Task: estimate the r²SCAN with HSE06's shift result for non-crystalline Sb50S30As20 (remark: a learned potential made the glass; this method failed a lab check: Tauc gap, between like materials).
Answer: calculated Tauc band gap 0.485 eV

Task: estimate the r²SCAN result for non-crystalline Se50Ge25Te25 (remark: a learned potential made the glass).
Answer: static dielectric constant 12.0

Task: estimate the r²SCAN+rVV10 result for non-crystalline As26Te33Se41 (at.%) (remark: a learned potential made the glass).
Answer: mass density (ρ) 4.906 g/cm3, Young's modulus E 16.1 GPa, average CN 2.32, bond length averaged over all bonds 2.552 angstrom and formation energy E_f 0.0419 eV atom⁻¹

Task: estimate the r²SCAN with HSE06's shift result for non-crystalline As50Sb12P8Te30 (at.%) (remark: a learned potential made the glass; this method failed a lab check: Tauc gap, between like materials).
Answer: calculated Tauc band gap 0.436 eV